ZrPtSi (zirconium platinum silicide) [Pnma, No. 62], geometry optimized at the r²SCAN level, axis convention b < a < c | r2SCAN + SOC (remark: its Fermi surface is small, so slight doping could change this greatly) | a-axis ρ₀λ figure of merit in the constant-mean-free-path approximation: 193 ×10⁻¹⁶ Ω m² | b-axis ρ₀λ figure of merit in the constant-mean-free-path approximation: 111 ×10⁻¹⁶ Ω m² | product of bulk resistivity and electron mean free path for current along c, with constant mean free path: 179 ×10⁻¹⁶ Ω m² | ρ×λ figure of merit (constant mean free path, from the isotropic average of the conductivity tensor): 152 ×10⁻¹⁶ Ω m²
intermetallic LaPdGa6 [P4/mmm, No. 123], crystal structure from r2SCAN | DFT (r2SCAN) | a-axis ρ₀λ figure of merit in the constant-mean-free-path approximation: 14.3 ×10⁻¹⁶ Ω m² | product of bulk resistivity and electron mean free path for current along c, with constant mean free path: 31.1 ×10⁻¹⁶ Ω m² | ρ×λ figure of merit (constant mean free path, from the isotropic average of the conductivity tensor): 17.5 ×10⁻¹⁶ Ω m²
LaCuGe2 (lanthanum copper germanide) [Cmcm, No. 63], r²SCAN meta-GGA geometry, axes labelled b, a, c from longest to shortest | hybrid DFT (HSE06) | a-axis ρ₀λ figure of merit in the constant-mean-free-path approximation: 20.7 ×10⁻¹⁶ Ω m² | b-axis ρ₀λ figure of merit in the constant-mean-free-path approximation: 42.6 ×10⁻¹⁶ Ω m² | product of bulk resistivity and electron mean free path for current along c, with constant mean free path: 23.0 ×10⁻¹⁶ Ω m² | ρ×λ figure of merit (constant mean free path, from the isotropic average of the conductivity tensor): 26.0 ×10⁻¹⁶ Ω m²
C54 TiSi2 [Fddd], with a the shortest axis and c the longest | DFT (PBEsol) (remark: not checked against measurements) | a-axis ρ₀λ figure of merit in the constant-mean-free-path approximation: 10.8 ×10⁻¹⁶ Ω m² | b-axis ρ₀λ figure of merit in the constant-mean-free-path approximation: 12.1 ×10⁻¹⁶ Ω m² | product of bulk resistivity and electron mean free path for current along c, with constant mean free path: 13.8 ×10⁻¹⁶ Ω m² | orientation-averaged ρ₀λ figure of merit in the constant-mean-free-path approximation: 12.1 ×10⁻¹⁶ Ω m²
intermetallic CaPtGa [Pnma, No. 62], geometry optimized at the r²SCAN level, axis convention b < a < c | DFT (r2SCAN) | a-axis ρ₀λ figure of merit in the constant-mean-free-path approximation: 14.5 ×10⁻¹⁶ Ω m² | b-axis ρ₀λ figure of merit in the constant-mean-free-path approximation: 10.5 ×10⁻¹⁶ Ω m² | product of bulk resistivity and electron mean free path for current along c, with constant mean free path: 23.1 ×10⁻¹⁶ Ω m² | ρ×λ figure of merit (constant mean free path, from the isotropic average of the conductivity tensor): 14.4 ×10⁻¹⁶ Ω m²
Hf3As2 (hafnium arsenide) [Pnma, No. 62], structure optimized with r2SCAN, axes chosen so that a > c > b | LAK | a-axis ρ₀λ figure of merit in the constant-mean-free-path approximation: 34.7 ×10⁻¹⁶ Ω m² | b-axis ρ₀λ figure of merit in the constant-mean-free-path approximation: 35.0 ×10⁻¹⁶ Ω m² | product of bulk resistivity and electron mean free path for current along c, with constant mean free path: 28.6 ×10⁻¹⁶ Ω m² | ρ×λ figure of merit (constant mean free path, from the isotropic average of the conductivity tensor): 32.5 ×10⁻¹⁶ Ω m²
intermetallic CaAg [Cmcm, No. 63], r2SCAN cell and atomic positions, with b > c > a | DFT (PBEsol) | a-axis ρ₀λ figure of merit in the constant-mean-free-path approximation: 18.1 ×10⁻¹⁶ Ω m² | b-axis ρ₀λ figure of merit in the constant-mean-free-path approximation: 16.1 ×10⁻¹⁶ Ω m² | product of bulk resistivity and electron mean free path for current along c, with constant mean free path: 10.1 ×10⁻¹⁶ Ω m² | ρ×λ figure of merit (constant mean free path, from the isotropic average of the conductivity tensor): 13.9 ×10⁻¹⁶ Ω m²
BaRh2Si2 (barium rhodium silicide) [P2_1/c, No. 14], structure optimized with r2SCAN, axes chosen so that a > c > b | r2SCAN + SOC | ρ×λ figure of merit (constant mean free path, from the isotropic average of the conductivity tensor): 36.2 ×10⁻¹⁶ Ω m²